Computed values

Nb [Im-3m]
functional: LAK
average DOS within approximately ±0.2 eV of the Fermi level: 1.522 states/eV per atom
average band velocity magnitude at E<sub>F</sub>: 5.516 10⁵ m/s

Hf2Zr4FeSn2 [Amm2]
functional: HISS
average DOS within approximately ±0.2 eV of the Fermi level: 0.562 states/eV per atom

Y<sub>2</sub>CuZn<sub>4</sub>Ga<sub>3</sub> [P-4m2], biaxially strained by -2% in the (100) plane
functional: r2SCAN
remark: doubtful
average DOS within approximately ±0.2 eV of the Fermi level: 0.306 states/eV per atom

In<sub>2</sub>Ga<sub>2</sub>AsSb<sub>3</sub> [R-3m], -2.25% [0001] uniaxial strain
functional: HSE06
remark: doubtful
average DOS within approximately ±0.2 eV of the Fermi level: 0.445 states/eV per atom

ordered InP<sub>0.5</sub>Sb<sub>0.5</sub> [P-4m2], pressure: 4.5 GPa
functional: HSE06
average DOS within approximately ±0.2 eV of the Fermi level: 0.328 states/eV per atom
average band velocity magnitude at E<sub>F</sub>: 11.51 10⁵ m/s

Ta<sub>7</sub>Ni [Im-3m], biaxially strained by +1.5% in the (110) plane
functional: r2SCAN
average DOS within approximately ±0.2 eV of the Fermi level: 1.001 states/eV per atom
strain energy per atom: 5.048 meV atom⁻¹
mean in-plane normal stress in the tension-positive convention: 3.173 GPa

Pt<sub>2</sub>ZnSi [P2<sub>1</sub>/m]
functional: r2SCAN
average DOS within approximately ±0.2 eV of the Fermi level: 0.317 states/eV per atom

Pd<sub>3</sub>SeS<sub>5</sub> [R3], biaxially strained by -2% in the (0001) plane
functional: HSE06+D3(BJ)
average DOS within approximately ±0.2 eV of the Fermi level: 0.116 states/eV per atom

Co<sub>2</sub>RhNi<sub>2</sub>Al<sub>5</sub> [P4mm]
functional: mBEEF
remark: doubtful
average DOS within approximately ±0.2 eV of the Fermi level: 0.312 states/eV per atom
spin polarization around the Fermi energy: 15.49 %
highest spin moment of any atom: 0.832 μB

Ru<sub>3</sub>Co<sub>2</sub>Rh<sub>3</sub> [Pmm2], pressure: 2.5 GPa
functional: PBEsol
average DOS within approximately ±0.2 eV of the Fermi level: 1.230 states/eV per atom
spin polarization around the Fermi energy: 3.10 %
highest spin moment of any atom: 1.203 μB

Ru<sub>8</sub>Si [I4/mmm], +2.4% [110] uniaxial strain
functional: HSE06
average DOS within approximately ±0.2 eV of the Fermi level: 0.638 states/eV per atom
strain energy per atom: 8.545 meV atom⁻¹
uniaxial stress (tension positive): 8.593 GPa

CaMgNiGa<sub>2</sub> [P4/mmm]
functional: r2SCAN
average DOS within approximately ±0.2 eV of the Fermi level: 0.450 states/eV per atom